Computed values

- rhombohedral BiFeO3 (R3c), at 1.5 GPa: DFT (PBE) change in volume -1.523 %